Task: estimate the r2SCAN result for monoclinic PbSnGe₃Si₃ (Pm, monoclinic) (+1.6% equibiaxial strain in (001)).
Answer: strain energy 5.796 meV/atom and average in-plane normal stress (+ tensile, − compressive) 2.181 GPa

Task: estimate the PET-OMat-S (machine-learned potential) result for monoclinic GaIn₂Y₆P₃ (C2/m, monoclinic) (+1% equibiaxial strain in (010)).
Answer: strain energy 1.664 meV/atom and average in-plane normal stress (+ tensile, − compressive) 1.040 GPa

Task: estimate the r2SCAN result for Ba2AuP (Fm-3m) (+1.5% biaxial strain in the (111) plane).
Answer: strain energy 2.899 meV/atom and average in-plane normal stress (+ tensile, − compressive) 0.995 GPa

Q: What does r2SCAN give for orthorhombic ordered In₀.₂₅Ga₀.₇₅N (Amm2, orthorhombic) (-1% equibiaxial strain in (001))?
A: The strain energy is 1.908 meV/atom and the average in-plane normal stress (+ tensile, − compressive) is -2.375 GPa.

Task: estimate the PBEsol result for tetragonal SnSSe (I4₁md, tetragonal) (+1.5% uniaxial strain parallel to [110]).
Answer: strain energy 0.762 meV/atom and uniaxial normal stress (compression negative) 0.666 GPa

Q: What does PET-OMat-S (machine-learned potential) give for CaPdNiP2 (I-4m2) (+3.6% uniaxial strain along [001])?
A: The strain energy is 8.661 meV/atom and the uniaxial normal stress (compression negative) is 4.891 GPa.

Task: estimate the HSE06 result for trigonal ordered HgSi₀.₂₅Ge₀.₇₅Te (P3m1, trigonal) (-2.25% equibiaxial strain in (0001)) (remark: doubtful).
Answer: strain energy 3.160 meV/atom

Q: What does GFN1-xTB (tight binding) give for trigonal Al₄In₂P₃As₃ (P3m1, trigonal) (+2% equibiaxial strain in (0001))?
A: The strain energy is 6.362 meV/atom and the average in-plane normal stress (+ tensile, − compressive) is 2.157 GPa.

Q: What does SevenNet-0 (machine-learned potential) give for monoclinic Al₃Ga₂O₈ (C2/m, monoclinic) ((010) in-plane biaxial strain of +2%, no out-of-plane cell relaxation)?
A: The strain energy is 8.999 meV/atom and the average in-plane normal stress (+ tensile, − compressive) is 6.791 GPa.

Task: estimate the PET-OMat-S (machine-learned potential) result for tetragonal Ag₂SrS₂ (I4₁/amd, tetragonal) (+1% uniaxial strain parallel to [110]).
Answer: strain energy 0.247 meV/atom and uniaxial normal stress (compression negative) 0.312 GPa

Task: estimate the PBEsol result for InAl4Sb5 (Imm2) (-1.5% biaxial strain in the (001) plane).
Answer: strain energy 3.322 meV/atom and average in-plane normal stress (+ tensile, − compressive) -1.196 GPa

Q: What does PBEsol give for moganite (SiO2) (C2/c) (+1.5% biaxial strain in the (010) plane, other dimensions held)?
A: The strain energy is 1.351 meV/atom and the average in-plane normal stress (+ tensile, − compressive) is 1.120 GPa.

Q: What does PBEsol give for Cs3K2AuSb2 (R-3m) (-1.2% biaxial strain in the (0001) plane)?
A: The strain energy is 1.527 meV/atom and the average in-plane normal stress (+ tensile, − compressive) is -0.528 GPa.

Task: estimate the PBEsol result for orthorhombic VCu₂RbS₄ (Ama2, orthorhombic) (shear strain of +2.25% between the [100] and [010] directions).
Answer: strain energy 0.165 meV/atom and tangential stress 0.108 GPa

Task: estimate the HSE06 result for tetragonal Au₂Ni₄MnMgN₂ (I4/mmm, tetragonal) ((100) in-plane biaxial strain of -3%, no out-of-plane cell relaxation) (remark: not the ground state; doubtful).
Answer: strain energy 27.43 meV/atom and average in-plane normal stress (+ tensile, − compressive) -13.16 GPa

Q: What does PBEsol give for orthorhombic Al₂B₄N₃P₃ (C222, orthorhombic) (+1.5% uniaxial strain parallel to [100])?
A: The strain energy is 2.411 meV/atom and the uniaxial normal stress (compression negative) is 5.222 GPa.

Task: estimate the BEEF-vdW result for InSbSeTe2 (C2/m) (+3% uniaxial strain along [010], other dimensions held).
Answer: strain energy 4.597 meV/atom and uniaxial normal stress (compression negative) 1.448 GPa

Q: What does LDA give for orthorhombic ordered Sn₀.₁₂₅Ge₀.₂₅Si₀.₆₂₅ (Pmm2, orthorhombic) (-1.2% equibiaxial strain in (100))?
A: The strain energy is 3.461 meV/atom and the average in-plane normal stress (+ tensile, − compressive) is -2.024 GPa.

Task: estimate the r2SCAN result for tetragonal Cd₂MgS₃ (I-4m2, tetragonal) (+1% uniaxial strain parallel to [001]).
Answer: strain energy 0.178 meV/atom and uniaxial normal stress (compression negative) 0.279 GPa

Task: estimate the r2SCAN result for tetragonal AgCu₃Cl₄ (I-42m, tetragonal) ((001) in-plane biaxial strain of +1.6%, no out-of-plane cell relaxation).
Answer: strain energy 3.379 meV/atom and average in-plane normal stress (+ tensile, − compressive) 1.563 GPa

Task: estimate the r²SCAN+rVV10 result for tetragonal BaPbO3 (I4/mcm) (-1% biaxial strain in the (100) plane).
Answer: strain energy 2.206 meV/atom and average in-plane normal stress (+ tensile, − compressive) -2.316 GPa

Q: What does GFN1-xTB (tight binding) give for graphite (carbon) (P6₃/mmc, hexagonal) (uniaxially strained by +2% along [1-100], zero transverse strain)?
A: The strain energy is 12.02 meV/atom and the uniaxial normal stress (compression negative) is 22.12 GPa.

Q: What does r²SCAN+D3(BJ) give for LaPtI (P-3m1) (+2.25% biaxial strain in the (0001) plane, other dimensions held)?
A: The strain energy is 8.526 meV/atom and the average in-plane normal stress (+ tensile, − compressive) is 1.817 GPa.

Task: estimate the r2SCAN result for orthorhombic GaLiSeS (I2₁2₁2₁, orthorhombic) (+1.5% equibiaxial strain in (001)).
Answer: strain energy 1.262 meV/atom and average in-plane normal stress (+ tensile, − compressive) 0.611 GPa